[HSE06 ΔSCF on r2SCAN+rVV10 geometries] clean α-Al2O3(1-102) slab, C atom (bonded to 2 H, O and C) of intact adsorbed EtOH, coverage 0.82 per nm² (remark: not checked against measurements): C 1s binding energy shift relative to the C bonded to 2 H, O and C in ethanol vapor = 0.04 eV
[r2SCAN ΔSCF on r2SCAN+rVV10 geometries] clean AlN(10-10) surface, C atom (bonded to 2 H, N and C; C-N 1.51 Å, C-C 1.52 Å) of intact adsorbed Hf(NEtMe)4, coverage 0.59 per nm² (remark: not checked against measurements; partly dissociated, with a bond stretched by over 18%; at best metastable, as a reacted form is lower): EB(C 1s) − EB(C 1s of C bonded to 2 H, N and C in gas-phase Hf(NEtMe)4) = -0.59 eV, initial-state C 1s CLS referenced to C bonded to 2 H, N and C in Hf(NEtMe)4 vapor = 0.56 eV, final-state relaxation contribution to the C 1s XPS shift relative to C bonded to 2 H, N and C in the gas-phase Hf(NEtMe)4 molecule = -1.15 eV
[HSE06 ΔSCF on r2SCAN+rVV10 geometries] hydroxylated hexagonal La2O3(0001) (10.0 OH/nm²), C atom (in C4H10Al; bonded to 3 H and C; one of 2 alike) of the adsorbed product of the step O-H* + AlEt3 → O-AlEt2* + C2H6, coverage 0.83 per nm² (remark: not checked against measurements; one of several forms of this termination; the surface is metastable, as it has a lower form; the product may have lower forms; a little less sure, as it converged slowly): ΔBE(C 1s) vs. C bonded to 3 H and C in AlEt3(g) = -1.54 eV
[r2SCAN ΔSCF on r2SCAN+rVV10 geometries] clean TiN(100) surface, C atom (in C4H12HfN2; bonded to 3 H and N; C-N 1.44 Å) of the adsorbed product of the step Hf(NMe2)3* → Hf(NMe2)2* + NMe2* (earlier: Hf(NMe2)4 dissociates at its bond to NMe2), coverage 0.86 per nm² (remark: not checked against measurements; the program warned about the relaxation's electronic state; the product may have lower forms; the hole is probably overscreened in this small cell): core-level C 1s binding-energy shift (relative to C bonded to 3 H and N in gaseous Hf(NMe2)4, a mean over 8 such atoms, after adding the adsorbate-free surface's work function) = -1.81 eV, final-state (screening) part of the C 1s shift (relative to C bonded to 3 H and N in gaseous Hf(NMe2)4, a mean over 8 such atoms, after adding the adsorbate-free surface's work function) = -1.61 eV
[RPBE ΔSCF on r2SCAN+rVV10 geometries] uncovered (110) face of molybdenum, C atom (bonded to 3 H and C; C-C 1.51 Å) of intact adsorbed Ru(EtCp)2, coverage 0.89 per nm² (remark: not checked against measurements; partly dissociated, with a bond stretched by over 18%): core-level C 1s binding-energy shift (relative to C bonded to 3 H and C in gaseous Ru(EtCp)2, after adding the adsorbate-free surface's work function) = -0.95 eV
[RPBE ΔSCF on r2SCAN+rVV10 geometries] bare W(110), C atom (bonded to H and 2 C, and to 3 W of the surface) of intact adsorbed Ru(EtCp)2, coverage 0.88 per nm² (remark: not checked against measurements; partly dissociated, with a bond stretched by over 18%): EB(C 1s) + Φ(adsorbate-free surface) − EB(C 1s of C bonded to H, 2 C and Ru in gaseous Ru(EtCp)2, heavy neighbors at 1.43, 1.43 and 2.18 Å) = -0.49 eV
[r2SCAN ΔSCF on r2SCAN+rVV10 geometries] uncovered (0001) face of cobalt, C atom (in C4H9S; bonded to 2 H and 2 C; one of 2 alike) of reacted BuSH (split into C4H9S (on Co) and H (on Co)), coverage 1.19 per nm² (remark: not checked against measurements; other products may be lower; the hole is probably overscreened in this small cell): core-level C 1s binding-energy shift (relative to C bonded to 2 H and 2 C in gaseous BuSH, the lower in binding energy of 2 such, after adding the adsorbate-free surface's work function) = -1.01 eV, initial-state part of the C 1s shift (relative to C bonded to 2 H and 2 C in gaseous BuSH, the lower in binding energy of 2 such, after adding the adsorbate-free surface's work function) = 0.73 eV, final-state (screening) part of the C 1s shift (relative to C bonded to 2 H and 2 C in gaseous BuSH, the lower in binding energy of 2 such, after adding the adsorbate-free surface's work function) = -1.74 eV
[RPBE ΔSCF on r2SCAN+rVV10 geometries] bare Cu(111), C atom (in C11H10Co2O5; bonded to 2 C and 2 Co) of the adsorbed product of the step CCTBA → CO* + C11H10Co2O5* (CCTBA dissociates at its Co-C bond), coverage 1.14 per nm² (remark: not checked against measurements; the product may have lower forms): core-level C 1s binding-energy shift (relative to C bonded to 2 C and 2 Co in gaseous CCTBA, after adding the adsorbate-free surface's work function) = -1.69 eV
[PBEsol ΔSCF on r2SCAN+rVV10 geometries] Ru(0001)-(2×2) with 0.25 ML of O in hcp sites, C atom (bonded to 3 H and C) of intact adsorbed BuPO3H2, coverage 0.57 per nm² (remark: not checked against measurements): core-level C 1s binding-energy shift (relative to C bonded to 3 H and C in gaseous BuPO3H2, after adding the adsorbate-free surface's work function) = -1.29 eV
[HSE06 ΔSCF on r2SCAN+rVV10 geometries] p(2×2) asymmetric-dimer reconstruction of clean Ge(100), C atom (in C2H5; bonded to 2 H and C, and to Ge of the surface) of reacted AlEt3 (split into C4H10Al (on Ge) and C2H5 (on Ge)), coverage 0.78 per nm² (remark: not checked against measurements; other products may be lower): C 1s core-level shift vs. C bonded to 2 H, C and Al in gas-phase Al(C2H5)3 = -0.77 eV
[r2SCAN ΔSCF on r2SCAN+rVV10 geometries] clean Si(111)(2×2), adatom–rest-atom model, C atom (in C3H9Si; bonded to 3 H and Si; one of 3 alike) of reacted SiMe3Cl (split into C3H9Si (on Si) and Cl (on Si)), coverage 0.65 per nm² (remark: not checked against measurements; the real surface's full reconstruction is left out; other products may be lower): C 1s CLS (ref.: C bonded to 3 H and 1 Si in gas-phase TMSCl) = -1.50 eV, initial-state part of the C 1s shift relative to C bonded to 3 H and Si in gaseous SiMe3Cl = 0.22 eV, final-state effect in the C 1s core-level binding energy shift with respect to C coordinated to 3 H and Si in gas-phase TMCS = -1.72 eV
[r2SCAN ΔSCF on r2SCAN+rVV10 geometries] clean (100) facet of the cubic polymorph of TaN (distorted structure), C atom (bonded to H and 2 C, and to Ta of the surface; C-C 1.49 Å, C-surface Ta 2.29 Å; one of 2 alike) of intact adsorbed benzene, coverage 0.65 per nm² (remark: not checked against measurements; the thin slab distorts; the surface is metastable, as it has a lower form; the slab is probably too thin, so it may be 0.4 eV off): core-level C 1s binding-energy shift (relative to C bonded to H and 2 C in gaseous C6H6, after adding the adsorbate-free surface's work function) = -2.85 eV, initial-state part of the C 1s shift (relative to C bonded to H and 2 C in gaseous C6H6, after adding the adsorbate-free surface's work function) = -0.41 eV, final-state (screening) part of the C 1s shift (relative to C bonded to H and 2 C in gaseous C6H6, after adding the adsorbate-free surface's work function) = -2.44 eV
[HSE06 ΔSCF on r2SCAN+rVV10 geometries] bare GaAs(110), C atom (bonded to 2 H, C and Ga; C-C 1.53 Å, C-Ga 1.99 Å; one of 2 alike) of intact adsorbed GaEt3, coverage 0.74 per nm² (remark: not checked against measurements; at best metastable, as a reacted form is lower): core-level C 1s binding-energy shift relative to C bonded to 2 H, C and Ga in gaseous GaEt3 = -1.29 eV
[PBEsol ΔSCF on r2SCAN+rVV10 geometries] clean Cu2O(111) surface, C atom (bonded to 3 C and Ru; one of 2 alike) of intact adsorbed Ru(EtCp)2, coverage 0.81 per nm² (remark: not checked against measurements; another termination may be more stable; the surface is metastable, as it has a lower form; less sure, as electrons probably drifted into a level that the hole pulls down): core-level C 1s binding-energy shift (relative to C bonded to 3 C and Ru in gaseous Ru(EtCp)2) = 0.20 eV
[HSE06 ΔSCF on r2SCAN+rVV10 geometries] dried a-SiO2 with strained, exposed Si atoms and 1.4 free OH groups per nm², C atom (bonded to 3 H and Si; C-Si 1.85 Å) of intact adsorbed SiMe3(NHSiMe3), coverage 0.69 per nm² (remark: not checked against measurements; one small patch, and a learned potential made the glass; the surface is metastable, as it has a lower form): core-level C 1s binding-energy shift (relative to C bonded to 3 H and Si in gaseous SiMe3(NHSiMe3)) = 0.30 eV
[PBEsol ΔSCF on r2SCAN+rVV10 geometries] hydroxylated m-HfO2(-111) with 2.3 terminal OH, 2.3 bridging OH and 2.3 H2O per nm², C atom (bonded to H, N and C; one of 2 alike) of intact adsorbed pyridine, coverage 0.76 per nm² (remark: not checked against measurements): C 1s core-level shift relative to the C bonded to H, N and C in gas-phase pyridine = -0.37 eV
[PBEsol ΔSCF on r2SCAN geometries] diamond (carbon), substitutional rhenium (Re_C), charge -1, atom: C with 3 C at 1.50 Å and 1 Re at 1.84 Å, 1.8 Å from the defect (remark: such values missed their lab check; one k-point can split like atoms by about 0.3 eV): ΔEB(C 1s) relative to the perfect crystal = -2.57 eV
[r2SCAN ΔSCF] Ti3AlC–monoclinic HfO2–Ti3AlC junction with all three layers (001)-oriented, C atom (bonded to 6 Ti at 2.01 to 2.16 Å; 4.1 Å from the defect's centre; 2.0 Å into the electrode from the electrode's outer plane) at F on C's site (2.1 Å into the electrode from the electrode's outer plane) in a stack (remark: atoms' shifts narrowly missed their lab check; one small model of the interface; includes a wider rearrangement of the stack; the stack's own moments are left out): XPS binding-energy shift of C 1s from the same atom's defect-free value = 0.08 eV
[PBEsol ΔSCF on r2SCAN+rVV10 geometries] clean (0001) surface of β-Si3N4, C atom (bonded to H and 2 C; one of 4 alike) of intact adsorbed ZrCp(NMe2)3, coverage 0.67 per nm² (remark: not checked against measurements; the surface is metastable, as it has a lower form; partly dissociated, with a bond stretched by over 18%): shift in C 1s binding energy relative to the C with H, 2 C and Zr neighbours in gaseous ZrCp(NMe2)3 = -0.78 eV
[PBEsol ΔSCF on r2SCAN geometries] 4H-silicon carbide, gold in an interstitial position (Au_i), 4H polytype, charge +1, on the Si site with 4 C at 1.89 to 1.90 Å, atom: C with 3 Si at 1.80 to 1.82 Å and 1 Au at 2.05 Å, 2.1 Å from the defect (remark: such values missed their lab check): ΔEB(C 1s) relative to the same site in the perfect lattice = -0.51 eV, C 1s BE shift referenced to the mean over C sites in the pristine host = -0.48 eV
[r2SCAN ΔSCF on r2SCAN+rVV10 geometries] OH-terminated m-ZrO2(-111) (4.5 bridging OH nm⁻²), C atom (bonded to 2 H and 2 C; one of 2 alike) of intact adsorbed tricarbonyl(1,3-cyclohexadiene)ruthenium, coverage 0.75 per nm² (remark: not checked against measurements): core-level C 1s binding-energy shift (relative to C bonded to 2 H and 2 C in gaseous Ru(chd)(CO)3) = -0.41 eV, initial-state part of the C 1s shift (relative to C bonded to 2 H and 2 C in gaseous Ru(chd)(CO)3) = 0.33 eV, final-state (screening) part of the C 1s shift (relative to C bonded to 2 H and 2 C in gaseous Ru(chd)(CO)3) = -0.74 eV
[RPBE ΔSCF on r2SCAN+rVV10 geometries] uncovered (111) face of palladium, C atom (bonded to 3 H and Si; one of 2 alike) of intact adsorbed SiMe2(NMe2)2, coverage 0.95 per nm² (remark: not checked against measurements): vacuum-referenced C 1s binding-energy shift (work function of the adsorbate-free surface added) vs. gas-phase SiMe2(NMe2)2 (C bonded to 3 H and Si) = -0.25 eV
[r2SCAN ΔSCF on HSE06 geometries] 4H-SiC(1-100)/SiO2 interface structure, C atom (bonded to 1 C at 1.29 Å and 2 Si at 1.84 to 1.86 Å; bonded to the added C; 0.7 Å into the amorphous SiO2 from the interface) at interstitial C (charge +2; 1.6 Å into the amorphous SiO2 from the interface) in a stack (remark: atoms' shifts narrowly missed their lab check; one small model of the interface; includes a wider rearrangement of the stack; atoms move off their sites): XPS binding-energy shift of C 1s from the same atom's defect-free value = 0.16 eV
[RPBE ΔSCF on r2SCAN+rVV10 geometries] clean (001) face of TiSi2 in the C54 structure, C atom (bonded to O and S, and to Si and Ti of the surface) of intact adsorbed COS, coverage 0.64 per nm² (remark: not checked against measurements; the thin slab distorts; the surface is metastable, as it has a lower form; partly dissociated, with a bond stretched by over 18%): C 1s BE shift (adsorbate-free surface WF added, ref. C bound to O and S in COS gas) = -6.34 eV